DFT results

## Sc2GaCu3O6 in C2/m
vdW-DF-C09 results
volume: 12.1 Å³ per atom

## HfTe in I4_1md, #109
DFT (PBEsol) results
lowest optical phonon at the zone centre (negative if imaginary): 95.17 cm⁻¹

## Li3Rh6Si2Ge in Immm, #71
DFT (PBEsol) results
density of states within about 0.4 eV of the Fermi level: 0.266 states/eV per atom
shear modulus (Hill average): 114.1 GPa
Young's modulus (Hill average): 288.4 GPa
highest zone-centre vibration of the computed cell: 505.0 cm⁻¹
energy of mixing from LiRh2Ge and LiRh2Si in the Fm-3m structure: 2.021 meV/atom
Poisson's ratio (Hill average): 0.264

## PSF3 in Pmn21, at 1 GPa
HSE06+D3 results
volume: 17.8 Å³ per atom

## GaSBr in Pmn2_1, #31
rVV10 results
lowest optical phonon at the zone centre (negative if imaginary): 43.85 cm⁻¹

## Sc2InYN4 in Cmmm, #65
r2SCAN meta-GGA results
remark: doubtful: two programs disagree under PBEsol
hole mass (harmonic mean over directions): 0.473 m_e

## Rb2AuBr in R-3m, #166
revM11 results
theoretical band gap: 7.11 eV

## Sc2NiAl in P4/mmm, on the lattice of Sc2NiIn
r2SCAN meta-GGA results
lowest optical phonon at the zone centre (negative if imaginary): 120.3 cm⁻¹